Crystal	Space group	Functional	Remark	Result
tetragonal TiCrN	#129	HSE03	-	lowest optical phonon at the zone centre (negative if imaginary) 188.9 cm⁻¹
trigonal HfSc3Zn8	#156	MACE-MPA-0 (machine-learned potential)	without LO-TO splitting	highest zone-center phonon 216 cm⁻¹